Computed values

compound	space group	case	functional	density of states N(E) averaged over approximately EF ± 0.4 eV [states/eV per atom]	maximum local spin moment [μ_B]	E_strained − E_unstrained [meV per atom]	applied uniaxial stress (σ > 0 for tension) [GPa]
GaV2S4	I41/amd	+2% strain along the [110] axis, no transverse cell relaxation	r²SCAN	0.449	2.080	3.302	2.772